First-principles data

Cs4NaU3O12 (Im-3m, #229) | r2SCAN | plasma frequency: 0.65 eV | root mean square (RMS) electron velocity on the Fermi surface: 0.68 ×10⁵ m/s | interconnect figure of merit ρλ: 90.1 ×10⁻¹⁶ Ω m² | current spin polarisation P: -99 %
La5Cu19P12 (P-62m, #189) | r2SCAN | plasma frequency: 1.69 eV | root mean square (RMS) electron velocity on the Fermi surface: 2.46 ×10⁵ m/s | interconnect figure of merit ρλ: 46.5 ×10⁻¹⁶ Ω m² | ωp,min: 1.43 eV | highest plasma frequency ωp in any direction: 2.11 eV | resistivity × MFP along the best axis: 29.9 ×10⁻¹⁶ Ω m²
NaAmBO3 (C2/m) | r2SCAN | plasma frequency: 0.53 eV | root mean square (RMS) electron velocity on the Fermi surface: 1.39 ×10⁵ m/s | interconnect figure of merit ρλ: 349 ×10⁻¹⁶ Ω m² | ωp,min: 0.48 eV | highest plasma frequency ωp in any direction: 0.61 eV | resistivity × MFP along the best axis: 288 ×10⁻¹⁶ Ω m²
LaPdAu4 (F-43m, #216) | r2SCAN | plasma frequency: 4.35 eV | root mean square (RMS) electron velocity on the Fermi surface: 4.83 ×10⁵ m/s | interconnect figure of merit ρλ: 14.3 ×10⁻¹⁶ Ω m²
Y6BiSe5 (C2/m) | r²SCAN+rVV10 | plasma frequency: 3.70 eV | root mean square (RMS) electron velocity on the Fermi surface: 5.47 ×10⁵ m/s | interconnect figure of merit ρλ: 21.0 ×10⁻¹⁶ Ω m² | ωp,min: 3.26 eV | highest plasma frequency ωp in any direction: 3.91 eV | resistivity × MFP along the best axis: 19.2 ×10⁻¹⁶ Ω m²
CoZn (Pmma, #51) | r2SCAN | plasma frequency: 3.63 eV | root mean square (RMS) electron velocity on the Fermi surface: 2.95 ×10⁵ m/s | interconnect figure of merit ρλ: 12.8 ×10⁻¹⁶ Ω m² | ωp,min: 3.30 eV | highest plasma frequency ωp in any direction: 4.08 eV | resistivity × MFP along the best axis: 10.3 ×10⁻¹⁶ Ω m²
La2Au3Sn6 (Cmcm, #63) | r2SCAN | plasma frequency: 2.70 eV | root mean square (RMS) electron velocity on the Fermi surface: 4.30 ×10⁵ m/s | interconnect figure of merit ρλ: 31.9 ×10⁻¹⁶ Ω m² | ωp,min: 2.61 eV | highest plasma frequency ωp in any direction: 2.79 eV | resistivity × MFP along the best axis: 29.8 ×10⁻¹⁶ Ω m²
MgRuGa (I4mm) | r2SCAN | plasma frequency: 4.22 eV | root mean square (RMS) electron velocity on the Fermi surface: 5.09 ×10⁵ m/s | interconnect figure of merit ρλ: 14.7 ×10⁻¹⁶ Ω m² | ωp,min: 3.92 eV | highest plasma frequency ωp in any direction: 4.75 eV | resistivity × MFP along the best axis: 12.5 ×10⁻¹⁶ Ω m²
BaPdAuZn (R3m, #160) | r2SCAN | plasma frequency: 4.24 eV | root mean square (RMS) electron velocity on the Fermi surface: 7.48 ×10⁵ m/s | interconnect figure of merit ρλ: 21.7 ×10⁻¹⁶ Ω m² | ωp,min: 2.35 eV | highest plasma frequency ωp in any direction: 4.93 eV | resistivity × MFP along the best axis: 17.1 ×10⁻¹⁶ Ω m²
Ba2ZnNbO6 (Fm-3m, #225) | r2SCAN | plasma frequency: 2.34 eV | root mean square (RMS) electron velocity on the Fermi surface: 2.40 ×10⁵ m/s | interconnect figure of merit ρλ: 25.4 ×10⁻¹⁶ Ω m² | current spin polarisation P: -99 %
A15 Zr3Hg | r2SCAN | plasma frequency: 3.46 eV | root mean square (RMS) electron velocity on the Fermi surface: 3.74 ×10⁵ m/s | interconnect figure of merit ρλ: 16.5 ×10⁻¹⁶ Ω m²
Mg4TaRh5 (P4/mmm, #123) | r2SCAN | plasma frequency: 3.88 eV | root mean square (RMS) electron velocity on the Fermi surface: 4.94 ×10⁵ m/s | interconnect figure of merit ρλ: 17.4 ×10⁻¹⁶ Ω m² | ωp,min: 3.33 eV | highest plasma frequency ωp in any direction: 4.12 eV | resistivity × MFP along the best axis: 15.5 ×10⁻¹⁶ Ω m²
Cu6Zn3Si (P21/m, #11) | r2SCAN | plasma frequency: 6.11 eV | root mean square (RMS) electron velocity on the Fermi surface: 8.17 ×10⁵ m/s | interconnect figure of merit ρλ: 11.5 ×10⁻¹⁶ Ω m² | ωp,min: 5.10 eV | highest plasma frequency ωp in any direction: 7.09 eV | resistivity × MFP along the best axis: 8.64 ×10⁻¹⁶ Ω m²
V3Ni20B6 (Fm-3m, #225) | r2SCAN | plasma frequency: 2.05 eV | root mean square (RMS) electron velocity on the Fermi surface: 1.48 ×10⁵ m/s | interconnect figure of merit ρλ: 19.3 ×10⁻¹⁶ Ω m² | current spin polarisation P: -7 %
Ba4SrAu2 (Ima2, #46) | r2SCAN | plasma frequency: 1.29 eV | root mean square (RMS) electron velocity on the Fermi surface: 1.91 ×10⁵ m/s | interconnect figure of merit ρλ: 62.0 ×10⁻¹⁶ Ω m² | ωp,min: 1.26 eV | highest plasma frequency ωp in any direction: 1.31 eV | resistivity × MFP along the best axis: 60.1 ×10⁻¹⁶ Ω m²
Ba4AgAu (P4/mmm, #123) | r2SCAN | plasma frequency: 2.87 eV | root mean square (RMS) electron velocity on the Fermi surface: 3.98 ×10⁵ m/s | interconnect figure of merit ρλ: 25.4 ×10⁻¹⁶ Ω m² | ωp,min: 2.70 eV | highest plasma frequency ωp in any direction: 2.95 eV | resistivity × MFP along the best axis: 24.1 ×10⁻¹⁶ Ω m²
Y3Au5 (P-62m) | r2SCAN | plasma frequency: 3.65 eV | root mean square (RMS) electron velocity on the Fermi surface: 4.95 ×10⁵ m/s | interconnect figure of merit ρλ: 19.9 ×10⁻¹⁶ Ω m² | ωp,min: 3.34 eV | highest plasma frequency ωp in any direction: 4.21 eV | resistivity × MFP along the best axis: 14.3 ×10⁻¹⁶ Ω m²
Zr2Pt9Ag (P4/mmm, #123) | r2SCAN | plasma frequency: 4.31 eV | root mean square (RMS) electron velocity on the Fermi surface: 4.06 ×10⁵ m/s | interconnect figure of merit ρλ: 11.9 ×10⁻¹⁶ Ω m² | ωp,min: 3.69 eV | highest plasma frequency ωp in any direction: 4.58 eV | resistivity × MFP along the best axis: 10.6 ×10⁻¹⁶ Ω m²
Sc3HfRh2 (Pmc21, #26) | r2SCAN | plasma frequency: 2.10 eV | root mean square (RMS) electron velocity on the Fermi surface: 2.02 ×10⁵ m/s | interconnect figure of merit ρλ: 24.1 ×10⁻¹⁶ Ω m² | ωp,min: 1.42 eV | highest plasma frequency ωp in any direction: 2.76 eV | resistivity × MFP along the best axis: 14.3 ×10⁻¹⁶ Ω m²
Sr2Pd6AlP (R-3m) | r2SCAN | plasma frequency: 0.77 eV | root mean square (RMS) electron velocity on the Fermi surface: 3.09 ×10⁵ m/s | interconnect figure of merit ρλ: 331 ×10⁻¹⁶ Ω m² | ωp,min: 0.64 eV | highest plasma frequency ωp in any direction: 0.83 eV | resistivity × MFP along the best axis: 287 ×10⁻¹⁶ Ω m²
BaAg4Al6 (P-6m2) | r2SCAN | plasma frequency: 4.38 eV | root mean square (RMS) electron velocity on the Fermi surface: 7.62 ×10⁵ m/s | interconnect figure of merit ρλ: 21.2 ×10⁻¹⁶ Ω m² | ωp,min: 3.73 eV | highest plasma frequency ωp in any direction: 5.47 eV | resistivity × MFP along the best axis: 14.3 ×10⁻¹⁶ Ω m²
Ni4Rh2Zn (C2/m, #12) | r2SCAN | plasma frequency: 4.48 eV | root mean square (RMS) electron velocity on the Fermi surface: 3.37 ×10⁵ m/s | interconnect figure of merit ρλ: 10.8 ×10⁻¹⁶ Ω m² | ωp,min: 4.10 eV | highest plasma frequency ωp in any direction: 4.81 eV | resistivity × MFP along the best axis: 10.2 ×10⁻¹⁶ Ω m²
Ca3ScTe4 (Cmmm, #65) | r²SCAN+rVV10 | plasma frequency: 2.64 eV | root mean square (RMS) electron velocity on the Fermi surface: 4.87 ×10⁵ m/s | interconnect figure of merit ρλ: 35.0 ×10⁻¹⁶ Ω m² | ωp,min: 2.41 eV | highest plasma frequency ωp in any direction: 2.90 eV | resistivity × MFP along the best axis: 28.7 ×10⁻¹⁶ Ω m²
Ta4WMo (P4/mmm, #123) | r2SCAN | plasma frequency: 6.60 eV | root mean square (RMS) electron velocity on the Fermi surface: 5.66 ×10⁵ m/s | interconnect figure of merit ρλ: 7.00 ×10⁻¹⁶ Ω m² | ωp,min: 4.79 eV | highest plasma frequency ωp in any direction: 7.34 eV | resistivity × MFP along the best axis: 5.66 ×10⁻¹⁶ Ω m²
BaCaAu (Pbca) | r2SCAN | plasma frequency: 1.67 eV | root mean square (RMS) electron velocity on the Fermi surface: 2.20 ×10⁵ m/s | interconnect figure of merit ρλ: 42.5 ×10⁻¹⁶ Ω m² | ωp,min: 1.42 eV | highest plasma frequency ωp in any direction: 1.80 eV | resistivity × MFP along the best axis: 38.1 ×10⁻¹⁶ Ω m²
V3Fe4 (R-3) | r2SCAN | plasma frequency: 3.59 eV | root mean square (RMS) electron velocity on the Fermi surface: 3.02 ×10⁵ m/s | interconnect figure of merit ρλ: 12.7 ×10⁻¹⁶ Ω m² | ωp,min: 3.45 eV | highest plasma frequency ωp in any direction: 3.87 eV | resistivity × MFP along the best axis: 10.8 ×10⁻¹⁶ Ω m²
Fe3Ni (Pm-3n, #223) | r2SCAN | plasma frequency: 5.74 eV | root mean square (RMS) electron velocity on the Fermi surface: 4.59 ×10⁵ m/s | interconnect figure of merit ρλ: 10.4 ×10⁻¹⁶ Ω m² | current spin polarisation P: 77 %
Mo3Al4Si2 (C2) | r2SCAN | plasma frequency: 3.03 eV | root mean square (RMS) electron velocity on the Fermi surface: 3.24 ×10⁵ m/s | interconnect figure of merit ρλ: 19.0 ×10⁻¹⁶ Ω m² | ωp,min: 2.60 eV | highest plasma frequency ωp in any direction: 3.39 eV | resistivity × MFP along the best axis: 16.1 ×10⁻¹⁶ Ω m²
TaNbMo2 (Fm-3m, #225) | r2SCAN | plasma frequency: 8.08 eV | root mean square (RMS) electron velocity on the Fermi surface: 8.69 ×10⁵ m/s | interconnect figure of merit ρλ: 6.81 ×10⁻¹⁶ Ω m²
Ca4Ga2N (I41/amd, #141) | r2SCAN | plasma frequency: 2.46 eV | root mean square (RMS) electron velocity on the Fermi surface: 4.33 ×10⁵ m/s | interconnect figure of merit ρλ: 37.1 ×10⁻¹⁶ Ω m² | ωp,min: 1.57 eV | highest plasma frequency ωp in any direction: 2.80 eV | resistivity × MFP along the best axis: 28.1 ×10⁻¹⁶ Ω m²
La2Rh3Sn5 (Cmc21) | r2SCAN | plasma frequency: 2.85 eV | root mean square (RMS) electron velocity on the Fermi surface: 3.60 ×10⁵ m/s | interconnect figure of merit ρλ: 24.4 ×10⁻¹⁶ Ω m² | ωp,min: 1.46 eV | highest plasma frequency ωp in any direction: 4.18 eV | resistivity × MFP along the best axis: 12.7 ×10⁻¹⁶ Ω m²
Ca3RhZn2 (Pnma) | r2SCAN | plasma frequency: 2.43 eV | root mean square (RMS) electron velocity on the Fermi surface: 3.25 ×10⁵ m/s | interconnect figure of merit ρλ: 29.6 ×10⁻¹⁶ Ω m² | ωp,min: 1.75 eV | highest plasma frequency ωp in any direction: 3.32 eV | resistivity × MFP along the best axis: 17.8 ×10⁻¹⁶ Ω m²